DFT results

formula  case  theory  remark  result
cubic zinc(II) sulfide  defect pair of an Ag substitutional on Zn and H in an interstitial position, in the q = 0 charge state  r²SCAN  -  S Bader charge (one atom, 2.4 Å from the defect center) -0.52 e; ⟨q_Bader⟩ over 3 S atoms at 2.7 Å from the defect centre -0.90 e; ⟨q_Bader⟩ over 3 Zn atoms at 3.7 Å from the defect centre 0.94 e; Zn Bader charge (one atom, 3.9 Å from the defect center) 0.94 e; ⟨q_Bader⟩ over 3 Zn atoms at 4.1 Å from the defect centre 0.94 e; ⟨q_Bader⟩ over 3 S atoms at 4.7 Å from the defect centre -0.94 e
single S atom inserted into amorphous W₂N  single-cell result, most stable binding site, local environment W 2.31, 2.37, 2.46, 2.47, 2.53 Å  r²SCAN  a most stable site has a host atom moved to another place, and a lower one may have been missed; a learned potential made the glass  partial charge on sulfur from Bader analysis -1.01 e; estimated sulfur partial volume v_S 10.0 Å³; Δr_max over all host atoms (found for N) 3.62 angstrom